Crystal  Symmetry  Case  Theory  Remark  Result  measured
monoclinic Bi₃CoRu₃O₁₃  Cm, #8  -  r²SCAN  -  volume 13 Å3/atom  -
rhombohedral ScInS₂  R3̄m, #166  -  r²SCAN  the crystal is unstable  decomposition energy for release of solid S 1.02 eV per S atom  -
monoclinic LiSr₂Be₂N₃  C2/c, #15  -  PBE  -  volume 14 Å3/atom  -
V2O3  Cmc21  transition: Curie  r2SCAN+U fit to orders  -  Curie–Weiss temperature Θ_CW from exchange parameters fitted to magnetic orderings 289 K; spin-wave bandwidth from exchange constants fitted to magnetic orderings 116 meV; spin stiffness D (fit to magnetic orderings) 146 meV Å²  V2O3 (R-3c): Curie-Weiss temperature -600 K (powder, metallic state, below 400 K)